Calculated properties

tetragonal Ta2Pd2AlIn (P-4m2, tetragonal)
functional: PBEsol
remark: without LO-TO splitting
highest optical phonon frequency at Γ: 290 cm⁻¹